First-principles data

Calculations on ZrN (Fm-3m) (stretched equally in all directions within (100), thickness unconstrained) with r²SCAN yield a small-strain biaxial modulus of 609 GPa.